Calculated properties

Formula & Space group & Method & Electron effective mass [m₀] \\
\hline
ordered Mg0.5Cd0.5Se0.25Te0.75 & Fmm2 & DFT-LDA & 0.11 \\